DFT results

(0001) Ru4Rh3 surface [P63/m, No. 176], 4.3 Å film by GGA-PBEsol => average DOS within approximately ±0.2 eV of the Fermi level 1.438 states/eV per atom